Calculated properties

Al2O3 on (0001) Al0.25Ga0.75N, N vacancy (charge +3; 4.0 Å into the Al0.25Ga0.75N from the interface at the Ga face (0001) of Al0.25Ga0.75N; nearest its centre are Al at 2.4 Å, Ga at 2.4 Å and Al at 2.4 Å) in a stack by PBEsol on HSE06 geometries (remark: atoms' shifts narrowly missed their lab check; one small model of the interface; the glass has partly ordered) => initial-state N 1s binding-energy shift caused by the defect (mean over 3 atoms 3.2 Å from the defect's centre, the 4th highest in value of 4 sorts there) 1.22 eV, initial-state N 1s core-electron binding energy shift (ΔCEBE) induced by the defect on one atom lying 3.2 Å from its centre, the 3rd of 4 classes at that radius from highest to lowest value 1.30 eV, defect-induced N 1s XPS binding energy shift in the initial-state approximation for an atom located 3.2 Å from the center of the defect, ranked 2nd of the 4 types there in descending order of value 1.37 eV, defect-induced N 1s XPS binding energy shift in the initial-state approximation for the one atom of the highest-valued of 4 types located 3.2 Å from the center of the defect 1.50 eV, defect-induced initial-state Ga 2p core-level shift for one atom 3.2 Å from the defect center 1.25 eV, defect-induced N 1s BE shift without final-state effects (one atom 3.3 Å from the defect center, lower signed value of the 2 site types there) 1.26 eV